According to LDA, the Se_i⁰ defect in trigonal AsKO6Se (No. 149) (supercell of 27 atoms) has a calculated maximum gap around the Fermi energy of 1.641 eV and a calculated HOMO-LUMO gap of 1.641 eV. At the mBEEF level, an isolated sheet of trigonal NbS6Sn2 (No. 162) (number of layers: 1) shows a DOS within ~0.2 eV of E_F of 0.230 states/eV per atom. At the r2SCAN level, the V_Ge⁰ defect in trigonal CoGa3Ge2La3 (No. 157) (27-atom cell, μ_i = μ_i(pure element)) shows an E_form of 1.64 eV. According to vdW-DF-cx, cubic InSnSr2(110) (No. 225) (11.3 Å slab) (remark: doubtful) has a DOS within ~0.2 eV of E_F of 0.637 states/eV per atom. At the rev-vdW-DF2 level, monoclinic S3Se3Sn4Te2 (No. 6) shows an enthalpy of formation of -0.31 eV/atom. According to mBEEF, hexagonal B4RuW (No. 187) has a DOS within ~0.4 eV of E_F of 0.295 states/eV per atom. At the HSE06 level, the Ag_Fe defect in austenite (Fe) (sublattice concentration 1/27) shows a DOS within ~0.4 eV of E_F of 0.599 states/eV per atom, a degree of spin polarisation around E_F of -54.69 %, a total spin moment per cell of 79.96 μB and a maximum spin magnetic moment on a single atom of 3.220 μB. At the r2SCAN+SOC level, rhombohedral Rh3Ta(0001) (No. 166) (11.0 Å slab) shows a work function Φ of 4.90 eV.